{"compound": "C30H24MnN4O8", "space_group": "P-1", "method": "r²SCAN+rVV10", "mean Bader basin volume (N) [Å³]": 13.1, "mean Bader basin volume (H) [Å³]": 5.3, "mean Bader basin volume (Mn) [Å³]": 10.2, "mean Bader basin volume (C) [Å³]": 9.5, "mean Bader basin volume (O) [Å³]": 17.2}
{"compound": "C18H24N10O12Zn", "space_group": "P-1", "method": "r²SCAN+rVV10", "mean Bader basin volume (Zn) [Å³]": 8.8, "mean Bader basin volume (C) [Å³]": 8.7, "mean Bader basin volume (O) [Å³]": 16.2, "mean Bader basin volume (N) [Å³]": 12.9, "mean Bader basin volume (H) [Å³]": 3.4}
{"compound": "LuVO3 perovskite", "method": "r²SCAN+U", "mean Bader basin volume (Lu) [Å³]": 11.5, "mean Bader basin volume (V) [Å³]": 7.7, "mean Bader basin volume (O) [Å³]": 11.8}
{"compound": "Y2Sc", "space_group": "R3m", "method": "r2SCAN", "mean Bader basin volume (Y) [Å³]": 30.4, "mean Bader basin volume (Sc) [Å³]": 27.6}